First-principles data

At the r²SCAN level, Ba2Al2GeSi [P-6m2] shows a density of 4.22 g/cc, a ΔE vs. competing phases of 4 meV/atom, a cohesion energy of 3.82 eV/atom and a D(E_F) of 0.46 per eV per atom. According to r²SCAN, orthorhombic NaPb2SbS4 [Fmm2] has a density of 5.53 g/cc, a ΔE vs. competing phases of 11 meV/atom and a cohesion energy of 3.36 eV/atom. According to r²SCAN, trigonal Ca2RhH6 [P-3m1] has a density of 3.39 g/cc, a ΔE vs. competing phases of 85 meV/atom, a cohesion energy of 3.19 eV/atom and a D(E_F) of 0.22 per eV per atom. According to r²SCAN, rhombohedral Zn3ScAlO6 [R3m] has a density of 4.92 g/cc, a ΔE vs. competing phases of 38 meV/atom and a cohesion energy of 5.15 eV/atom. At the r²SCAN level, CoVO4 [Cmmm] shows a density of 5.32 g/cc, a ΔE vs. competing phases of 76 meV/atom and a cohesion energy of 5.38 eV/atom. At the r²SCAN level, cubic RuTeSe [P2_13] shows a density of 8.52 g/cc, a ΔE vs. competing phases of 16 meV/atom and a cohesion energy of 4.14 eV/atom. At the r²SCAN level, Sc2PS [R-3m] shows a density of 3.47 g/cc, a ΔE vs. competing phases of -4 meV/atom, a cohesion energy of 5.56 eV/atom and a D(E_F) of 0.37 per eV per atom. At the r²SCAN level, cubic CrOs2Be [Fm-3m] shows a density of 15.23 g/cc, a ΔE vs. competing phases of 133 meV/atom, a cohesion energy of 5.88 eV/atom and a D(E_F) of 0.70 per eV per atom. At the GGA-PBE level, cubic CaYRh4 [F-43m] shows a density of 8.34 g/cc, a ΔE vs. competing phases of -18 meV/atom, a cohesion energy of 5.42 eV/atom and a D(E_F) of 0.75 per eV per atom. According to r²SCAN+rVV10, orthorhombic Cs2SiP2 [Ibam] has a density of 3.65 g/cc and a cohesion energy of 3.34 eV/atom. At the GGA-PBEsol level, K2CdSnS4 [C2] shows a density of 3.25 g/cc. Measurements on K2CdSnS4 (monoclinic) find a density of 3.209 g/cm³ (calculated from lattice parameters, X-ray). At the r²SCAN level, C54 TiGe2 [Fddd] shows a density of 6.75 g/cc, a ΔE vs. competing phases of 49 meV/atom, a cohesion energy of 4.54 eV/atom and a D(E_F) of 0.33 per eV per atom. In the lab, it shows a density of 6.69 g/cm³ (TiSi2 type, X-ray). At the r²SCAN+D4 level, orthorhombic BiThO3(IO3) [Pca2_1] shows a density of 8.35 g/cc and a ΔE vs. competing phases of 6 meV/atom. At the r²SCAN level, LiMgIrAl [F-43m] shows a density of 7.20 g/cc, a ΔE vs. competing phases of -5 meV/atom, a cohesion energy of 4.09 eV/atom and a D(E_F) of 0.31 per eV per atom. According to r²SCAN+rVV10, orthorhombic CuS2 [Pnnm] has a density of 4.38 g/cc, a ΔE vs. competing phases of -20 meV/atom, a cohesion energy of 3.64 eV/atom and a D(E_F) of 0.41 per eV per atom. In experiments on CuS2 (pyrite type, Pa-3), the density is 4.24 g/cm³. According to r²SCAN+rVV10, cubic LiVRhGa [F-43m] has a density of 7.43 g/cc, a ΔE vs. competing phases of 13 meV/atom and a cohesion energy of 4.33 eV/atom. According to r²SCAN, orthorhombic Cs2W2O7 [Cmce] has a density of 5.45 g/cc, a ΔE vs. competing phases of 46 meV/atom and a cohesion energy of 5.73 eV/atom. According to r²SCAN+rVV10, tetragonal Ti2In5 [P4/mbm] has a density of 7.47 g/cc, a ΔE vs. competing phases of -96 meV/atom, a cohesion energy of 3.56 eV/atom and a D(E_F) of 0.38 per eV per atom. At the r²SCAN level, AgIrO3 [Cmcm] shows a density of 9.80 g/cc, a ΔE vs. competing phases of 90 meV/atom, a cohesion energy of 4.25 eV/atom and a D(E_F) of 0.47 per eV per atom. According to r²SCAN, orthorhombic NaCaVO4 [Cmcm] has a density of 3.05 g/cc, a ΔE vs. competing phases of 13 meV/atom and a cohesion energy of 5.59 eV/atom. At the r²SCAN+rVV10 level, orthorhombic Cs2SnO2 [P2_12_12_1] shows a density of 5.17 g/cc, a ΔE vs. competing phases of -11 meV/atom and a cohesion energy of 3.72 eV/atom. At the r²SCAN+rVV10 level, orthorhombic Cs2AuBi [Cmcm] shows a density of 6.57 g/cc, a ΔE vs. competing phases of -33 meV/atom and a cohesion energy of 2.51 eV/atom. According to vdW-DF3-opt2, AgCd2NbF6 [R-3] (no spin) has a density of 5.76 g/cc and a D(E_F) of 0.09 per eV per atom. According to r²SCAN, Y3Fe2Ge3 [Cmcm] has a density of 6.24 g/cc, a cohesion energy of 4.82 eV/atom and a D(E_F) of 0.463 per eV per atom.